According to LDA, iron incorporated on the germanium sublattice (Fe_Ge) in tetragonal NaGaGeS₄ [I4̄, #82] (1 in 4) has a total magnetic moment per cell of 4 μ_B and a highest spin moment of any atom of 3.021 μ_B.